Calculated properties

Crystal & Case & Method & Transition-state Ti–C bond length for the bond being broken [Å] & Magnitude of the imaginary frequency at the transition state in the rigid-slab approximation [cm-1] & net adsorbate charge at the transition state from Bader analysis [e] & Zero-point energy contribution to the forward activation barrier [eV] \\
\hline
Ti(CH3)Cl3* → TiCl3* + CH3* on silicon-terminated C54-TiSi2(111) with 17.6 preadsorbed Ti/nm² & 1.36 nm² surface supercell & rev-vdW-DF2 & 3.40 & 156 & -2.29 & -0.04 \\